Calculated properties

Within r2SCAN, Cd1 Mg3 S2 Te2 in Pm ((001) biaxial strain, ε = -0.75%) is found to have a lowest optical phonon at the zone centre (negative if imaginary) of 43.24 cm⁻¹, a mean electronic relative permittivity of 4.907 and a long-wavelength refractive index (mean over directions) of 2.215.
Cs1 F6 Na1 Se1 in P312 ((0001) biaxial strain, ε∥ = +2%, ε⊥ = 0) was studied in PBEsol, where its lowest optical phonon at the zone centre (negative if imaginary) equals 48.25 cm⁻¹, its mean electronic relative permittivity equals 2.102, its long-wavelength refractive index (mean over directions) equals 1.450 and its birefringence (extraordinary less ordinary index) equals -0.008.
Within PBEsol, La1 N1 Ni1 Si1 in P4/nmm is found to have a lowest optical phonon at the zone centre (negative if imaginary) of 110.1 cm⁻¹, a resistivity from phonons at 300 K (in the basal plane) of 16.46 μΩ cm, a resistivity from phonons at 300 K (along c) of 35.82 μΩ cm, an electron-phonon coupling constant λ of 0.328 and an electrons' mean free path at 300 K of 6.781 nm.
Mo1 Ru1 V6 in P4/mmm was studied in PBEsol, where its lowest optical phonon at the zone centre (negative if imaginary) equals 153.3 cm⁻¹, its resistivity from phonons at 300 K (in the basal plane) equals 9.736 μΩ cm, its resistivity from phonons at 300 K (along c) equals 9.512 μΩ cm, its electron-phonon coupling constant λ equals 0.366 and its electrons' mean free path at 300 K equals 7.187 nm.
Within SevenNet-0+D3(BJ) (machine-learned potential), lithium stannate (Li2SnO3) in Cmmm is found to have a lowest optical phonon at the zone centre (negative if imaginary) of 211.2 cm⁻¹.
Within SevenNet-l3i5 (machine-learned potential), Au4 B1 P1 in P4/mmm is found to have a lowest optical phonon at the zone centre (negative if imaginary) of -91.38 cm⁻¹.
N in C2221 (at 2 GPa) was studied in MACE-MPA-0+D3(BJ) (machine-learned potential), where its lowest optical phonon at the zone centre (negative if imaginary) equals 86.72 cm⁻¹.
Lu2MnCo2 in Immm was studied in r2SCAN (remark: doubtful), where its lowest optical phonon at the zone centre (negative if imaginary) equals 83.57 cm⁻¹.
Ag1 Au3 Li4 S4 in C2/m was studied in HSE06, where its lowest optical phonon at the zone centre (negative if imaginary) equals 28.44 cm⁻¹.
La1 Mg4 Y1 in F-43m was studied in vdW-DF-C09, where its lowest optical phonon at the zone centre (negative if imaginary) equals 77.63 cm⁻¹.
Within LDA, diyttrium carbide electride in R-3m ((0001) biaxial strain, ε = -0.8%) is found to have a lowest optical phonon at the zone centre (negative if imaginary) of 139.6 cm⁻¹.
Co2 Cu3 Ni1 Sn6 in R-3 (under 8 GPa) was studied in PET-OMAD-S (machine-learned potential), where its lowest optical phonon at the zone centre (negative if imaginary) equals 80.00 cm⁻¹.
Within r2SCAN, Cd1 S3 Te3 Zn5 in P3m1 is found to have a lowest optical phonon at the zone centre (negative if imaginary) of 22.94 cm⁻¹, a mean lattice thermal conductivity at 300 K of 3.739 W/(m K), a lattice thermal conductivity across the c axis at 300 K of 4.519 W/(m K) and a mean lattice thermal conductivity at 300 K with a single isotope of each element of 3.827 W/(m K).
Ag3 Al1 Ga2 O6 in C2/m (uniaxially strained by +2% along [001], zero transverse strain) was studied in r2SCAN, where its lowest optical phonon at the zone centre (negative if imaginary) equals 85.20 cm⁻¹, its mean electronic relative permittivity equals 5.548 and its long-wavelength refractive index (mean over directions) equals 2.356.
Al2 As3 Ga1 in I-4m2 ((110) biaxial strain, ε = +2.4%) was studied in PBEsol, where its lowest optical phonon at the zone centre (negative if imaginary) equals 77.19 cm⁻¹, its mean lattice thermal conductivity at 300 K equals 34.28 W/(m K), its lattice thermal conductivity across the c axis at 300 K equals 37.26 W/(m K) and its mean lattice thermal conductivity at 300 K with a single isotope of each element equals 34.62 W/(m K).
CrB-type YGe in Cmcm ((001) biaxial strain, ε∥ = +1.6%, ε⊥ = 0) was studied in PET-OMAD-S (machine-learned potential), where its lowest optical phonon at the zone centre (negative if imaginary) equals 100.5 cm⁻¹.
Ba2 O6 S1 Sr1 in Fm-3m was studied in PET-OMAD-S (machine-learned potential), where its lowest optical phonon at the zone centre (negative if imaginary) equals 111.0 cm⁻¹.
antiperovskite Mn3PtN in Pm-3m was studied in MACE-MPA-0 (machine-learned potential) (remark: not the ground state), where its lowest optical phonon at the zone centre (negative if imaginary) equals 128.3 cm⁻¹.
Within r2SCAN, Pb1 Si5 Sn2 in P-42m (same cell size and shape as Sn2GeSi5) is found to have a lowest optical phonon at the zone centre (negative if imaginary) of 47.85 cm⁻¹.
In3GaSbAs3 in Amm2 was studied in PBEsol, where its lowest optical phonon at the zone centre (negative if imaginary) equals 39.83 cm⁻¹.
Within r2SCAN, Ga5N4Sb in R3m is found to have a lowest optical phonon at the zone centre (negative if imaginary) of 35.35 cm⁻¹.
cubic double perovskite strontium aluminum niobate (-0.8% uniaxial strain parallel to [110]) was studied in r2SCAN, where its lowest optical phonon at the zone centre (negative if imaginary) equals 28.35 cm⁻¹, its mean electronic relative permittivity equals 4.238 and its long-wavelength refractive index (mean over directions) equals 2.059.
La4Zn2O in I4/mmm was studied in MACE-MPA-0 (machine-learned potential), where its lowest optical phonon at the zone centre (negative if imaginary) equals 55.89 cm⁻¹.
Cu1 Ga1 Y2 in Fm-3m was studied in HISS, where its lowest optical phonon at the zone centre (negative if imaginary) equals 82.13 cm⁻¹.
Pb2SnNbO6 in R3m was studied in PBEsol, where its lowest optical phonon at the zone centre (negative if imaginary) equals -98.35 cm⁻¹.
S1 Sc4 in R-3m (under 0.5 GPa) was studied in PBEsol, where its lowest optical phonon at the zone centre (negative if imaginary) equals 81.19 cm⁻¹.
Ge1 Pb1 Te4 in I422 ((001) biaxial strain, ε = -0.5%) was studied in PBEsol, where its lowest optical phonon at the zone centre (negative if imaginary) equals -85.90 cm⁻¹.
Cs3 Rb5 Se4 in Pm was studied in r2SCAN, where its lowest optical phonon at the zone centre (negative if imaginary) equals 21.26 cm⁻¹.
Within PET-OMAD-S (machine-learned potential), Au1 Cd1 Cu1 Sn1 Te4 in I-4 is found to have a lowest optical phonon at the zone centre (negative if imaginary) of 27.16 cm⁻¹.
Within r2SCAN+D4, K2NiF4-type dicalcium silicate (+2.4% uniaxial strain parallel to [110]) is found to have a lowest optical phonon at the zone centre (negative if imaginary) of 184.8 cm⁻¹, a mean electronic relative permittivity of 3.497 and a long-wavelength refractive index (mean over directions) of 1.870. Experiment gives unstrained Ca2SiO4 (larnite) a refractive index of 1.715 (at 589 nm, single tabulated value).
Ca1 F6 Rb2 Zn1 in Fm-3m was studied in PET-MAD-S 1.6 (machine-learned potential), where its lowest optical phonon at the zone centre (negative if imaginary) equals 74.50 cm⁻¹, its mean lattice thermal conductivity at 300 K equals 2.049 W/(m K) and its mean lattice thermal conductivity at 300 K with a single isotope of each element equals 2.055 W/(m K).
Cs5 Cu1 O2 Te1 in P4/mmm was studied in PET-OMat-S (machine-learned potential), where its lowest optical phonon at the zone centre (negative if imaginary) equals 30.66 cm⁻¹.